Simulation summary

Within PBE+D3(BJ), a neutral Te-on-Zn antisite (site 2 of 2) in MgZnTe2 (space group R3m) (32-atom cell, from the pure elements) (remark: doubtful: it includes the strain energy of another functional's geometry) is found to have a formation energy of 2.3 eV.
Within PBE, InScGaAlO6 (space group Cm) is found to have a formation energy of -2.5 eV/atom.
The (101̄0) surface of Hf₂CH (space group R3̄m, no. 166) (slab thickness = 3.8 Å) was studied in LDA, where its density of states within about 0.2 eV of the Fermi level equals 0.923 states/eV per atom.
The (112̄0) surface of CsF₆RbSn (space group P3m1, no. 156) (slab thickness = 9.3 Å) was studied in PBEsol, where its ionization energy equals 8.2 eV.
Within WC, the (112̄0) surface of wurtzite gallium phosphide (space group P6₃mc, no. 186) (slab thickness = 7.7 Å) is found to have a surface energy of 0.8 J/m2. In experiments on GaP (F-43m), the surface energy is 0.94 J/m² ((110) face, fracture energy, fracture experiments).
Within PBE, the (101̄0) surface of CuPtSn₂ (space group P3̄m1, no. 164) (slab thickness = 3.5 Å) is found to have a density of states within about 0.2 eV of the Fermi level of 0.431 states/eV per atom.
Se_N in iron mononitride (space group I4̄m2, no. 119) (6.25% Se-doped, under +2.4% (001) epitaxial strain) was studied in PBEsol, where its density of states within about 0.4 eV of the Fermi level equals 0.658 states/eV per atom.
Within LDA, Cl_S in shandite Ni₃S₂Sn₂ (1 of 8 replaced) (remark: doubtful) is found to have a density of states within about 0.4 eV of the Fermi level of 0.455 states/eV per atom.
Neutral V_N (site 6 of 8) in ordered Ge₁.₅Si₁.₅N₄ (space group Pm, no. 6) (periodic cell with 28 atoms) was studied in PBEsol+D3(BJ) (remark: doubtful), where its net spin moment of the cell equals 0.130 μB and its largest spin moment on one atom equals 0.019 μB.
Within PBE, a neutral Ge vacancy in GeSiO4 (space group P21/c) (36-atom cell) (remark: doubtful: the moment doesn't fit the electron count, so bands are partly filled on this k-mesh) is found to have a net spin moment of the cell of 3.511 μB and a largest spin moment on one atom of 0.398 μB.
Within PBEsol, neutral V_Zn (site 2 of 2) in ordered Cd₀.₅Zn₀.₅S (space group P3m1, no. 156) (periodic cell with 32 atoms) (remark: doubtful: the moment doesn't fit the electron count, so bands are partly filled on this k-mesh) is found to have a net spin moment of the cell of 1.377 μB and a largest spin moment on one atom of 0.149 μB.
Within rSCAN, Bi_Zr (site 1 of 2) in ordered Hf₀.₂₅Zr₀.₇₅O₂ (space group Pmm2, no. 25) (1 of 6 replaced) is found to have a net spin moment of the cell of 1 μB and a largest spin moment on one atom of 0.144 μB.